DFT results

Crystal & Symmetry & Case & Theory & Remark & Result \\
\hline
P1 Pr1 S4 & I4$_{1}$/acd & - & r2SCAN meta-GGA & - & mean phonon frequency (Pr) 104 cm-1; mean phonon frequency (P) 416 cm-1; mean phonon frequency (S) 244 cm-1 \\
rock salt gallium nitride & Fm$\bar{3}$m & negative charge carriers (e⁻) & r2SCAN + spin-orbit coupling & The undoped crystal's own electrons and holes change the coefficient by 10 μV/K or more up to 10¹⁸ per cm³ at 900 K, and the second set's often at heavier doping and lower temperature too. Those values hang on the gap, and on giving electrons and holes the same relaxation time. r2SCAN usually makes a gap too narrow. HSE06 gives these bands a gap of 1.90 eV & highest power factor over relaxation time (300 K) 6.8 ×10¹⁰ W/(m K² s); highest power factor over relaxation time (600 K) 19 ×10¹⁰ W/(m K² s); highest power factor over relaxation time (900 K) 34 ×10¹⁰ W/(m K² s) \\
As4 Be1 Si2 Zn1 & I$\bar{4}$ & - & HSE06 + spin-orbit coupling & - & undoped Seebeck coefficient with scattering by density of states (900 K) 47 μV/K \\
Ba3Al2P4 & Pnma & - & r2SCAN and r2SCAN+rVV10 & - & electronic permittivity 7.83; ionic permittivity 9.80; refractive index 2.80; birefringence 0.086; reflectance below the gap 0.224; electronic polarisability 40.3 Å³ per formula unit \\